Calculated properties

According to r²SCAN0, AlB3Sb2As2 (space group Cm) (remark: doubtful) has a theoretical smallest direct gap of 1.310 eV.
At the WC level, Heusler NbNi2Ga (space group Fm-3m) shows a density of states within about 0.2 eV of the Fermi level of 0.613 states/eV per atom and a mean Fermi velocity of 3.216 10⁵ m/s.
According to PET-OMat-S (machine-learned potential), RuGaGe (space group F-43m) has a longitudinal speed of sound in a polycrystal of 4.246 km/s, a transverse speed of sound in a polycrystal of 1.487 km/s and an elastic Debye temperature of 194.8 K.
According to PET-OMat-S (machine-learned potential), NaLiAu2Pb2Te4 (space group P2) (uniaxial [100] strain of -1%) (remark: without LO-TO splitting) has a top optical phonon of 192 cm⁻¹.